Computed values

crystal; space group; case; functional; remark; result
IrF6(ads) → IrF5(ads) + F(ads) on Ir(211) at a CH3 precoverage of 6.4 nm⁻²; -; in-plane cell area 1.09 nm²; rev-vdW-DF2; -; "Ir-F distance in the transition state (breaking bond) 2.43 Å; magnitude of the transition state's imaginary frequency (rigid slab) 133 cm-1; net Bader charge on the adsorbate in the transition state -1.59 e; zero-point correction to the forward barrier -0.02 eV"
reaction Ru(tmm)(CO)2* → Ru(tmm)(CO)* + CO* on Al/Ru-terminated RuAl(110); -; tmm: trimethylenemethane; RPBE//rev-vdW-DF2; this method puts whole depositions too far uphill; reaction energy (each species adsorbed separately) -0.66 eV
gallium monophosphide; -; Ag dopant on a Ga site, spin state with total moment 2 μB for defect charge 0 and 1 μB for defect charge -1; HISS; "the spin is unsure; this method missed its lab check"; "transition level above valence band (0/-1) 0.57 eV; transition level below conduction band (0/-1) 1.97 eV"
gas-phase dissociative ionization e⁻ + SiF3(hmds) → SiF2(hmds)⁺ (rearranged) + F + 2 e⁻; -; hmds: bis(trimethylsilyl)amido; r²SCAN-D4//ωB97X-D3(BJ); not checked against measurements; thermochemical threshold energy at 0 K 12.33 eV
3C-SiC; F-43m; Mg on Si's site, 3C polytype, charge +1, spin 3/2, about Td symmetry, nucleus: Si with 4 C at 1.88 to 1.89 Å, 3.58 Å from the atom with the most spin, mean of 6 alike; r²SCAN on HSE06 geometries; the isotropic part lacks core polarization; "isotropic ²⁹Si hyperfine coupling a 0.80 MHz; axial ²⁹Si hyperfine coupling b (A∥ = a + 2b) -0.10 MHz"
clean Ta(110); -; "band of the skeletal bend at CH bonded to two C and two Ta (mixed with the symmetric Ta-C stretch of CH bonded to two C and two Ta; the lower in wavenumber of 2 such; 2 modes per cell) at the reacting site after the step RuCp2 → Ru(C5H5)* + C5H5*, in-plane cell area of 1.2 nm²"; r²SCAN+rVV10; the product may have lower forms; share of the named motion in the band 53 %
CH3CH2I* → CH3CHI* + H* on Ru(0001) with 1.3 hfac ligands per nm² preadsorbed; -; 1.59 nm² cell, hfac: hexafluoroacetylacetonate; optB88-vdW//rev-vdW-DF2; "the same calculation in rev-vdW-DF2 missed its lab check on clean surfaces' barriers; any barrier to entering the layer is left out; only an estimate, as no saddle converged; further bonds break past the saddle"; energy of the transition state relative to the gas-phase reactant -1.06 eV
Zr diffusion along the Σ3 (111)[1-10] symmetric tilt grain boundary in fcc Al; -; -; RPBE; the same calculation in r2SCAN missed its lab check; "activation energy including any defect formation (along [1-10]) 1.77 eV; activation energy including any defect formation (along [11-2]) 1.77 eV; activation energy in the easiest direction minus the bulk's 0.00 eV; activation energy in the easiest direction minus the bulk's, plus the segregation energy -0.23 eV"